Ge2MoCrTe6 [R3, rhombohedral]
functional: PBE
remark: doubtful: it includes the strain energy of another functional's geometry
formation energy: 0.00 eV per atom

Ga4B2Sb5P [P1, triclinic]
functional: LDA
formation energy: 0.07 eV per atom